Calculated properties

HSE run on Sc2TaNbO8 in C2 (remark: doubtful: it includes the strain energy of another functional's geometry) finished: ΔH_mix relative to ScTaO₄ (C2/c) and ScNbO₄ (C2/c) = 0.236 meV/atom